r²SCAN predicts that tetragonal ScRuIrSi2 (space group I-4m2) has an optical dielectric constant (real part, 633 nm) of 8.0 and an Im(ε) at 633 nm of 15.
r²SCAN predicts that orthorhombic Sr6CaSn3N2 (space group Cmmm) has an optical dielectric constant (real part, 633 nm) of 9.5 and an Im(ε) at 633 nm of 9.8.
r²SCAN predicts that tetragonal SrMg4In15 (space group P4/mmm) has an optical dielectric constant (real part, 633 nm) of -37 and an Im(ε) at 633 nm of 15.
r²SCAN gives tetragonal DyIr2Si2 (space group P4/nmm) an optical dielectric constant (real part, 633 nm) of -1.0 and an Im(ε) at 633 nm of 17.
r²SCAN predicts that orthorhombic YScZn4 (space group Immm) has an optical dielectric constant (real part, 633 nm) of -6.8 and an Im(ε) at 633 nm of 12.
r²SCAN predicts that orthorhombic YbRhB4 (space group Pbam) has an optical dielectric constant (real part, 633 nm) of 8.2 and an Im(ε) at 633 nm of 17.
r²SCAN predicts that Sc2Co3Ru (space group R-3m) has an optical dielectric constant (real part, 633 nm) of -2.3 and an Im(ε) at 633 nm of 25.
r²SCAN predicts that hexagonal BaPt2Zn3 (space group P6/mmm) has an optical dielectric constant (real part, 633 nm) of -9.1 and an Im(ε) at 633 nm of 9.0.